First-principles data

Cs4Zr5O12 (P-3m1) / r2SCAN+rVV10 / bulk modulus B 80 GPa
Ca2La3Ge3 (P63/mcm) / DFT (r2SCAN) / bulk modulus B 51 GPa
As3 Ga1 In2 (I-4m2) / DFT (r2SCAN) / bulk modulus B 61 GPa
Nb1 S2 Sn1 (P63/mmc) / DFT (r2SCAN) / bulk modulus B 78 GPa
Hf5 Pd8 Ta1 (P4/mmm) / DFT (r2SCAN) / bulk modulus B 165 GPa
ordered Cd0.8Zn0.2O (Cmc21) / r2SCAN+rVV10 / bulk modulus B 140 GPa
Al2 La1 (I41/amd) / DFT (r2SCAN) / bulk modulus B 65 GPa; vs measured: Al2 La1 (Fd-3m): bulk modulus = 69 GPa
ordered CdSe0.25S0.75 (I4/mmm) / DFT (r2SCAN) / bulk modulus B 79 GPa
ordered Cd0.5Zn0.5P2 (P41) / r2SCAN+rVV10 / bulk modulus B 71 GPa
Bi3 Na7 Nb4 O21 (R3) / DFT (r2SCAN) / bulk modulus B 76 GPa
FeNiAs2 (Pmma) / DFT (r2SCAN) / bulk modulus B 113 GPa
Bi15 Nd32 Rh1 Sb16 (Pm-3m) / DFT (r2SCAN) / bulk modulus B 58 GPa
Ga1 Mn3 Pt4 (I4/mmm) / DFT (r2SCAN) / bulk modulus B 182 GPa
Al3 Co5 Ti2 (R-3m) / DFT (r2SCAN) / bulk modulus B 174 GPa
Fe11B3 (Fm-3m) / DFT (r2SCAN) / bulk modulus B 182 GPa
Hf9 Pb1 Pd1 Zn3 (P63/mmc) / r2SCAN+rVV10 / bulk modulus B 115 GPa